Simulation summary

r2SCAN+rVV10 gives a surface Ru atom (bonded to 9 Ru, and to 2 C of the adsorbate; 0.1 Å above the adsorbate-free surface's top heavy atom; one of 2 alike) beside reacted Pt(MeCp)Me3 (split into C2H6Pt (on Ru), C6H7 (on Ru) and CH3 (on Ru)) on bare Ru(0001) (coverage 0.99 per nm²) (remark: other products may be lower) a shortest Ru–Ru bond length of 2.65 Å, a length of the longest ruthenium–ruthenium bond of 2.75 Å, a closest Ru–C contact distance to the adsorbate of 2.24 Å and a d<sub>max</sub>(Ru–C) to the adsorbate of 2.36 Å.